Computed values

We ran r²SCAN on HfTaC (space group P3m1) (remark: the magnetic order is undecided) and found that its largest atomic moment is 0.06 μB, its magnetisation is 0.09 T and its size of the spin polarisation at Fermi level is 26 %. When O5RbSc3 (space group No. 155) is calculated with r²SCAN, the mean surface energy of the equilibrium shape is 0.78 J/m², the share of the equilibrium shape on its main form of face is 55 %, the flatness of the equilibrium shape is 2.41, the elongation of the equilibrium shape is 1, the sphericity of the equilibrium shape is 0.80 and the formation energy of a 5 nm particle is -3.309 eV per atom. When AlO6Ti3 (space group No. 148) is calculated with HSE, the computed band gap is 2.2 eV. When tetragonal rutile O2Sn is calculated with r²SCAN, the density is 6.90 g/cm³ and the cohesive energy is 4.85 eV/atom. Experimentally, it has a density of 6.95 g/cm³ (cassiterite, single crystal) and a cohesive energy of 1381.1 kJ/mol (atomisation enthalpy at 298 K). When ErNaO8Pd6 (space group No. 200) is calculated with r²SCAN, the mean linear thermal expansion at 300 K in the full quasi-harmonic approximation by r2SCAN is 7.6 10⁻⁶/K and the share of the positive part of the expansion at 300 K that modes with a negative Grüneisen parameter cancel, by r2SCAN is 0.00 %. When Ba7EuO24Ti6Zr2 (space group No. 160) is calculated with r²SCAN, the formation energy is -3.5 eV per atom. We ran r2SCAN+rVV10 on NaNbSiSb (space group P4/nmm) and found that its density is 4.99 g/cm³, its cohesive energy is 4.26 eV/atom and its states at Fermi level is 0.493 per eV per atom. We ran HSE on Al3Ge2LiNa6O12 (space group No. 7) and found that its computed band gap is 4.5 eV. When C8Ga4Nb9 (space group No. 166) is calculated with r²SCAN, the formation energy is -0.5 eV per atom. We ran r²SCAN on Na3AgMo2O8 (space group R-3m) and found that its bulk modulus is 64 GPa. We ran r²SCAN on TlCd2O2(BO3) (space group P2/m) and found that its density is 7.47 g/cm³, its energy above competing phases is 12 meV/atom and its cohesive energy is 4.26 eV/atom. When Ca2HfZrO6 (space group P21/c) is calculated with r²SCAN, the computed band gap is 4.7 eV. When Al2LiNi3 (space group No. 164) is calculated with r²SCAN (remark: the magnetic order is undecided), the magnetic moment is 0.1 μB per atom. When ordered WTe1.5Se0.5 (space group No. 31) is calculated with r2SCAN+rVV10, the volume is 25 Å³ per atom. We ran r²SCAN on BiCuS (space group P1) and found that its shear modulus is 12 GPa and its Young's modulus is 32 GPa. When ordered Ba0.75Sr0.25Ag2SiS4 (space group No. 16) is calculated with r2SCAN+rVV10, the volume is 22 Å³ per atom. We ran r2SCAN+rVV10 on Bi2Sr5Te2 (space group No. 146) and found that its shear modulus is 18 GPa and its Young's modulus is 45 GPa. We ran r2SCAN+U+rVV10 on the (1-20) face of Fe5Na4O10 (space group No. 2) and found that its surface energy is 0.8 J/m². We ran r²SCAN on Hf2Li4N5Sc (space group No. 14) and found that its density is 6.82 g/cm³, its energy above competing phases is 2 meV/atom and its cohesive energy is 5.41 eV/atom. We ran r²SCAN on La5Si4 (space group P41212) and found that its density is 5.25 g/cm³, its energy above competing phases is 6 meV/atom, its cohesive energy is 5.03 eV/atom and its states at Fermi level is 0.71 per eV per atom. When it is measured, the density is 5.372 g/cm³ (X-ray). We ran RPBE on the (110) face of RhSbZn (space group No. 225) and found that its adsorption energy of H by RPBE is -0.22 eV. We ran r²SCAN on Sc2Sn3Y3 (space group No. 193) (remark: the magnetic order is undecided) and found that its largest atomic moment is 0.15 μB, its magnetisation is 0.04 T, its size of the spin polarisation at Fermi level is 17 % and its lead of parallel spins over the best other order is 1 meV per magnetic atom. We ran HSE on ordered Ge0.25Si0.75 (space group No. 166) and found that its computed least direct gap is 0.96 eV and its computed band gap with spin-orbit coupling is 0.92 eV. When the (110) surface of Fe2MnSi (space group Fm-3m) (slab: large) is calculated with the study of adsorption in BEEF-vdW (on RPBE's structures), the spread of the adsorption energy of N over BEEF-vdW's ensemble is 0.29 eV, the spread of the adsorption energy of O over BEEF-vdW's ensemble is 0.18 eV and the spread of the adsorption energy of N less that of O over BEEF-vdW's ensemble is 0.25 eV.